[r2SCAN meta-GGA] ZnIn2SnO6 [Ibca]: ρ = 6.83 g/cm3, decomposition energy ΔEd (compound minus competing phases) = 29 meV atom⁻¹, cohesive energy Ec = 4.41 eV per atom
[linear response in r2SCAN] orthorhombic TiMoB2 [Amm2, No. 38]: dimensionless e-ph coupling constant = 0.15
[r2SCAN+rVV10, for the best-conducting or the mean polarisation] hexagonal Pd2SbPo [P-6m2, No. 187] (remark: above a zero of ε1 at 7.61 eV that is too damped to count): lowest plasmon excitation energy (polarization-averaged or polarized along the best-conducting direction) = 14.28 eV
[r2SCAN meta-GGA] Ba2Fe2OS2F2 [I4/mmm]: ρ = 5.17 g/cm3, decomposition energy ΔEd (compound minus competing phases) = 39 meV atom⁻¹
[r2SCAN, from the optical spectrum] tetragonal SrNb4O6 [P4/mmm, No. 123]: plasma frequency ωp of the free electrons = 3.06 eV
[r2SCAN meta-GGA] MgPtO3 [R-3]: formation enthalpy = -1.58 eV per atom
[r2SCAN, from the optical spectrum] cubic BaNiO3 [Pm-3m, No. 221]: plasma frequency ωp of the free electrons = 3.85 eV
[HSE06 hybrid DFT] monoclinic Sr2GaGeP [P2_1/m, No. 11]: calculated band gap = 0.42 eV
[r2SCAN meta-GGA] cubic Ru3Ge7 (110) surface [Im-3m, No. 229]: work function = 4.52 eV
[r2SCANh] Zn2SeS [P-4m2]: net magnetic moment μ = 0.00 μB per atom
[r2SCAN meta-GGA] trigonal BaMn2Bi2 (10-11) surface [P-3m1, No. 164]: ionization potential = 3.80 eV
[r2SCAN meta-GGA] tetragonal Ba3Hf2O7 [I4/mmm, No. 139]: electronic dielectric constant = 4.16, frequency of the lowest-lying optic mode at the zone centre = 64 cm⁻¹, highest zone-centre phonon wavenumber with the longitudinal-optical (LO) correction = 687 cm⁻¹, lowest polar transverse optical phonon frequency ωTO = 109 cm⁻¹, zero-frequency birefringence = 1.22
[r2SCAN meta-GGA] monoclinic Mg2Si5N8 [Cc, No. 9]: average sound velocity vm = 6.79 km/s, highest acoustic velocity v_max over all propagation directions = 10.76 km/s, minimum sound velocity over all directions = 5.79 km/s, characteristic acoustic impedance of the polycrystalline material = 30.6 MRayl, amorphous limit of the lattice thermal conductivity at 300 K from the Cahill model = 1.60 W m⁻¹ K⁻¹
[r2SCAN meta-GGA] tetragonal PdCu8 [I4/mmm, No. 139]: e-ph-limited resistivity at 300 K, minimised over current direction = 2.28 μΩ-cm
[r2SCAN meta-GGA] Tm2Al3 [Fdd2] (remark: 4f moments left out): net magnetic moment μ = 0.00 μB per atom
[r2SCAN meta-GGA] orthorhombic HfFe6Al6 [Immm, No. 71]: modulus of rigidity (G) = 98 GPa, elastic modulus (E) = 236 GPa
[strained cells' stresses (r2SCAN+rVV10)] tetragonal MgAl2Te4 [I-4, No. 82], temperature: 300, carriers: electrons, doping: 19: P-wave modulus (AMSET input) = 55 GPa
[anisotropic Eliashberg theory in r2SCAN] Sr2Ni3Si2 [Pmma]: anisotropic Eliashberg Tc (r2SCAN, with any spin-orbit correction) = 1.5 K
[r2SCAN meta-GGA] ZnInAlS4 [I-4]: net magnetic moment μ = 0.00 μB per atom
[HSE06 hybrid DFT] monoclinic Cd4GeSe6 [Cc, No. 9]: calculated smallest direct gap = 1.66 eV [experiment: band gap = 1.77 eV (single crystal, direct, photocurrent quantum yield spectra)]
[r2SCAN meta-GGA] triclinic Li2ZnNb4O12 [P1, No. 1]: electronic dielectric permittivity εel (r2SCAN meta-GGA) = 5.04
[r2SCAN meta-GGA] tetragonal YB4 [P4/mbm, No. 127]: r2SCAN electron-phonon resistivity at 300 K in the lowest-resistivity direction, including any SOC correction = 12.29 μΩ-cm
[isotropic Eliashberg theory in r2SCAN] monoclinic Zr2Mo2C3 [C2/m, No. 12]: isotropic Eliashberg Tc = 1.9 K
[r2SCAN meta-GGA] orthorhombic Ca2GeO4 [Imma, No. 74]: ρ = 3.87 g/cm3, decomposition energy ΔEd (compound minus competing phases) = 92 meV atom⁻¹, cohesive energy Ec = 5.48 eV per atom [experiment: Ca2GeO4 (α): density = 3.62 g/cm³]
[r2SCAN+rVV10] cubic AgCdSb (210) surface [F-43m, No. 216]: work function = 4.51 eV
[derived from AMSET without the carriers' screening of phonons (r2SCAN's bands fitted to HSE06's, with spin-orbit coupling), and from the phonons' Boltzmann equation (r2SCAN+rVV10)] orthorhombic Y2Te3 [Fddd, No. 70]: figure of merit zT at 900 K and optimal electron doping, with κl scaled from its 300 K value = 0.88
[r2SCAN meta-GGA] orthorhombic Sc6MgRu5 [Immm, No. 71]: λep⟨(ħω)²⟩ in r²SCAN, including any correction for spin–orbit coupling = 128 meV², α²F-weighted log-average phonon energy from r2SCAN, including any correction for SOC = 17.8 meV
[r2SCAN's bands fitted to HSE06's (with spin-orbit coupling)] rhombohedral La3BiS6 [R-3, No. 148]: HSE06+SOC band gap of the bands used = 2.33 eV
[r2SCAN meta-GGA] YIr2Ga2 [P4/nmm]: net magnetic moment μ = 0.00 μB per atom
[r2SCAN meta-GGA] GeO2 [I-42d]: net magnetic moment μ = 0.00 μB per atom
[r2SCAN+rVV10] rhombohedral Tl6TeO12 [R-3, No. 148]: bulk elastic modulus = 144 GPa
[DFT (PBEsol)] rhombohedral V8Sn (01-12) surface [R-3, No. 148]: specific surface energy = 2.36 J/m^2